SCAN+rVV10 gives Rb2NaCaF6 (space group Fm-3m) an average volume per atom of 16.8 Å³ per atom.